Compound & Case & Functional & Remark & ΔE relative to the polar state [meV per 10-atom cell] \\
\hline
a CuInP2S6-type monolayer of CuInP2S6 & at +4% biaxial strain, in a form with the mobile ion in the middle plane, moved towards the other metal, on the polar form's lattice & r2SCAN & not checked against measurements & 274.17 \\